First-principles data

We ran RPBE//rev-vdW-DF2 on the dissociation of adsorbed CH3NH into adsorbed CH2NH and H on Ru(0001) and found that its activation barrier from the adsorbed reactant is 0.64 eV.

When the reaction MoCp(CO)2(NO)* → Mo(CO)2(NO)* + (Cp)* on Mo(110) precovered with 1.1 (Cp) per nm² (simulation cell of 1.75 nm² in the surface plane) is calculated with optB88-vdW//rev-vdW-DF2 (remark: the same calculation in rev-vdW-DF2 missed its lab check on clean surfaces' barriers; it may split as it lands; DFT didn't follow the whole path), the activation barrier from the adsorbed reactant is 2.67 eV.